First-principles data

GGA-PBEsol run on Zr6PtAg (Pm-3, No. 200) finished: ΔHf = -0.32 eV/atom
GGA-PBEsol run on CdSnPAs (I212121), +1% biaxial strain in the (100) plane finished: lowest ω_opt(Γ) (< 0 if imaginary) = 48.75 cm^-1